Computed values

r2SCAN run on tetragonal Mg₄Ca₃(110) surface (I4/mmm), t_film = 7.9 Å finished: E_surf = 0.59 J/m²
PBEsol run on orthorhombic AlInBSb₃ (Imm2), neutral missing In atom, 30-atom supercell, referenced to the pure elements finished: formation energy E_f = 0.37 eV
AM05 run on orthorhombic Ba₂Pd₄SbBi₃ (C222), Pt substitutional on Pd (site 2 of 3), substituted fraction x = 1/12 finished: electronic density of states near the Fermi level (within about 0.4 eV) = 0.509 states/eV per atom
r2SCAN run on tetragonal SnInCu (P4/nmm), neutral Cu antisite on the Sn site, 24-atom supercell finished: mean outward relaxation of the nearest neighbours around the defect = -0.019 Å, maximum host-atom displacement = 0.185 Å
optB88-vdW run on rhombohedral Hf₂CSn (R3̄m), vanadium substitutional on Hf, substituted fraction x = 1/14 (remark: doubtful: it includes the strain energy of another functional's geometry) finished: substitution energy E_sub = 1.23 eV
PBEsol run on Cu2As2O7 (C2/c), N substituting for O (site 1 of 4), 1 in 28 (remark: not the ground state; doubtful: the moment doesn't fit the electron count, so bands are partly filled on this k-mesh) finished: electronic density of states near the Fermi level (within about 0.4 eV) = 0.298 states/eV per atom, spin polarisation of the electronic states near the Fermi level = 2.14 %, total spin magnetic moment of the cell = 3.123 Bohr magnetons, largest on-site spin moment = 0.515 Bohr magnetons
r²SCAN+SOC run on tetragonal BiPd₄Pt₄(100) surface (I4/mmm), t_film = 16.9 Å finished: electronic density of states near the Fermi level (within about 0.2 eV) = 0.968 states/eV per atom
PBEsol run on tetragonal Al₄Co (I4/mmm), Si substitutional on Al (12-fold site), substituted fraction x = 1/36 (remark: doubtful) finished: substitution energy E_sub = 0.28 eV
rVV10 run on CaBiBS4 (C2/m), sheet, 2 layers finished: IP = 5.97 eV
HSE06 run on monoclinic H₂Ti₆O₁₃ (C2/m), neutral missing Ti atom (site 3 of 3), 42-atom supercell (remark: doubtful: two programs disagree under PBEsol) finished: calculated largest E_g near the Fermi energy = 2.194 eV, calculated gap between the highest occupied and lowest unoccupied levels = 2.194 eV, total spin magnetic moment of the cell = 2 Bohr magnetons, largest on-site spin moment = 0.757 Bohr magnetons
LDA run on CsPbBr3 (Cmcm), Se substituting for Br (4-fold site), 1 in 18 finished: calculated largest E_g near the Fermi energy = 1.929 eV, calculated gap between the highest occupied and lowest unoccupied levels = 0.000 eV
PBEsol run on tetragonal Ga₃Au₄MgCa₂ (P4̄m2) finished: electronic density of states near the Fermi level (within about 0.4 eV) = 0.457 states/eV per atom
PBEsol run on tetragonal Ag₂MgSiSe₄ (I4̄2m) finished: heat of formation = -0.47 eV atom⁻¹
WC run on CrIr (P4/mmm), (101) surface, 10.7 Å film (remark: doubtful) finished: electronic density of states near the Fermi level (within about 0.2 eV) = 1.080 states/eV per atom, spin polarisation of the electronic states near the Fermi level = 4.05 %, largest on-site spin moment = 0.888 Bohr magnetons
LDA run on monoclinic Pt₇Co₅ (Cm), Fe substitutional on Co (site 4 of 5), substituted fraction x = 1/15 (remark: doubtful: it includes the strain energy of another functional's geometry) finished: substitution energy E_sub = -0.25 eV
r²SCAN+SOC run on rhombohedral Zn₂PdBa (R3m) finished: electronic density of states near the Fermi level (within about 0.2 eV) = 0.555 states/eV per atom, average v_F = 5.404 10⁵ m/s
HSE06 run on Rb2NaTiF6 (Fm-3m) finished: largest on-site spin moment = 0.902 Bohr magnetons
r2SCAN run on hexagonal MoZrHfN₃ (P6₃mc), neutral missing N atom (next to 3 Hf and 3 Zr), 48-atom supercell finished: mean outward relaxation of the nearest neighbours around the defect = 0.025 Å, maximum host-atom displacement = 0.030 Å
mTASK run on orthorhombic Al₃Pt₅ (Pbam), Ag substitutional on Pt (next to 5 Al and 7 Pt), substituted fraction x = 1/20 finished: electronic density of states near the Fermi level (within about 0.4 eV) = 0.270 states/eV per atom
r²SCAN+D3(BJ) run on monoclinic AlGa₂Te₃ (C2/m), neutral interstitial O atom, 36-atom supercell, referenced to the pure elements finished: formation energy E_f = -3.54 eV
HISS run on kesterite ZnCu₂GeTe₄ finished: calculated gap between the highest occupied and lowest unoccupied levels = 1.036 eV
HSE06 run on orthorhombic CdMgTe₂(110) surface (Pmc2₁), t_film = 15.8 Å finished: E_surf = 0.27 J/m²
HSE06 run on rhombohedral La₂PTe(112̄0) surface (R3m), t_film = 8.5 Å finished: electron work function = 2.74 eV
SevenNet-l3i5+D3(BJ) (machine-learned potential) run on trigonal ZrAgCsF₆ (P312), neutral interstitial Ar atom, 27-atom supercell, referenced to the pure elements finished: formation energy E_f = -0.20 eV
r²SCAN+rVV10 run on CoAsS (Pca21), (010) surface, 5.5 Å film finished: EA = 4.72 eV
HISS run on monoclinic In₃Se₄(110) surface (C2/m), t_film = 11.4 Å finished: electron work function = 4.57 eV
BEEF-vdW run on rhombohedral NiIrSr₂ (R3m), neutral native Sr interstitial, 28-atom supercell, referenced to the pure elements (remark: doubtful: it includes the strain energy of another functional's geometry) finished: formation energy E_f = 2.11 eV
HSE06 run on trigonal Cd₂RaSb₂(101̄1) surface (P3̄m1), t_film = 11.1 Å finished: calculated minimum direct band gap = 1.245 eV
r2SCAN run on tetragonal Ru₂TaTi₃ (P4/mmm), Mo substitutional on Ta, substituted fraction x = 1/4 finished: electronic density of states near the Fermi level (within about 0.4 eV) = 0.628 states/eV per atom
mBEEF run on hexagonal SnInSc₄C₂ (P6̄m2), La substitutional on Sc (site 1 of 2), substituted fraction x = 1/16 finished: electronic density of states near the Fermi level (within about 0.4 eV) = 0.381 states/eV per atom
PET-OMat-S (machine-learned potential) run on triclinic Nb₂Ta₂As₃P₅ (P1) finished: volume per atom = 17.1 Å³ per atom
PET-OMat-S (machine-learned potential) run on trigonal Ru₂Mo₅MnC₄N₄ (P3̄m1), well-separated dopants (remark: doubtful: the cells may differ in a second way, such as a distortion that only some of them made, so their differences needn't come from the stated change) finished: pair interaction energy (negative = attractive) = 0.277 eV